First-principles data

With r2SCAN, we obtain for a vacancy next to a Li interstitial in Ge (μ_tot(q = -2) = 1 μB, μ_tot(q = -3) = 0 μB) (remark: less sure for a partly filled level; depends on the cell's size; this method missed its lab check) a trap level Et − Ev (-2/-3) of 0.38 eV and a trap depth Ec − Et (-2/-3) of 0.07 eV.